Simulation summary

[DFT (r2SCAN)] Sn2PbSi (space group P21/m): density of states within about 0.4 eV of the Fermi level = 0.110 states/eV per atom
[HSE06@PBE] TlBiSeTe (space group R3m), (11-20) surface, 4.4 Å film: calculated band gap = 1.8 eV
[rev-vdW-DF2] W₂Te₃Se (space group No. 156): density = 9.442 g/cm³, mean distance to the nearest neighbour = 2.681 Å, lattice constant a = 3.485 Å, lattice constant c = 13.87 Å, mean distance from Te to its 3 nearest neighbours = 2.736 Å, mean distance from Se to its 3 nearest neighbours = 2.574 Å
[r2SCAN+D3(BJ)] Hf₂SSe₂Te (space group No. 156), point defect Br_Te, x_Br = 11.1% (remark: doubtful): density of states within about 0.4 eV of the Fermi level = 0.142 states/eV per atom